Computed values

SevenNet-0 (machine-learned potential) predicts that Rb2TeSOF4 (space group Cm) has a highest zone-centre vibration of the computed cell of 805.5 cm⁻¹.
r2SCAN gives SnTiSr2O6 (space group I4/m) a highest zone-centre vibration of the computed cell of 806.1 cm⁻¹.
r²SCAN+D3(BJ) gives MgO (space group P42/mnm) a highest zone-centre vibration of the computed cell of 631.1 cm⁻¹.
HSE06 predicts that Ba4AsP11 (space group P1) has a highest zone-centre vibration of the computed cell of 477.5 cm⁻¹ and an energy of mixing from BaP3 and BaAs3 in the P21/c structure of 1.723 meV/atom.
PET-OMAD-S (machine-learned potential) predicts that KNa3C4N4 (space group Fmm2) has a highest zone-centre vibration of the computed cell of 2112 cm⁻¹.
HSE06 predicts that CaCs2S2 (space group Ibam) has a highest zone-centre vibration of the computed cell of 302.9 cm⁻¹.
PET-OMAD-S (machine-learned potential) gives W2SeSO8 (space group Cm) a highest zone-centre vibration of the computed cell of 947.7 cm⁻¹.
r²SCAN+D4 gives Au3Rb2KCs3Cl3 (space group Cm) a highest zone-centre vibration of the computed cell of 122.8 cm⁻¹ and an energy of mixing from CsRbAuCl and CsKAuCl in the R3m structure of 0.857 meV/atom.